- BaPbAu2As2 [P-3m1], +0.8% biaxial strain in the (11-20) plane: r²SCAN density of states within about 0.2 eV of the Fermi level 0.147 states/eV per atom, energy relative to the unstrained cell 0.904 meV/atom, mean in-plane stress, positive in tension 0.763 GPa
- monoclinic RbAg2TlSe2 [C2/m]: mBEEF (remark: doubtful: it includes the strain energy of another functional's geometry) energy relative to the P-3m1 order with 25% unlike pairs 6.802 meV/atom